r2SCAN with spin–orbit coupling gives Rb2B2Se7 (C2/c) a magnitude of the valence-band spin splitting of 0.00 meV, a valence-band spin-splitting strength αv of 0.00 eV Å, a spin-orbit-induced spin splitting in the conduction band of 0.00 meV and a conduction band spin splitting parameter αc of 0.00 eV Å. r2SCAN+rVV10 predicts that K2CaCeSe4 (P2/m) has a 3p orbital population per K atom (occupied states) of 6.0, a band center ε_3p − E_VBM of occupied K states of -12.91 eV, a 5d orbital population per Ce atom (occupied states) of 2.1, a 4f orbital population per Ce atom (occupied states) of 1.0, a band center ε_4f − E_VBM of occupied Ce states of -0.62 eV and a 4p orbital population per Se atom (occupied states) of 4.9.